Calculated properties

Ba<sub>2</sub>Au<sub>4</sub>Ge<sub>3</sub>As (No. 115) / r2SCAN meta-GGA / states at Fermi level with spin-orbit coupling 0.45 per eV per atom
Y<sub>3</sub>Al<sub>3</sub>Sn<sub>2</sub> (No. 63) / r2SCAN meta-GGA / states at Fermi level with spin-orbit coupling 0.49 per eV per atom
MnAgAuGa (P-4m2) / r2SCAN meta-GGA / states at Fermi level with spin-orbit coupling 0.24 per eV per atom
SrZrTiIr<sub>2</sub> (No. 119) / r2SCAN meta-GGA / states at Fermi level with spin-orbit coupling 0.68 per eV per atom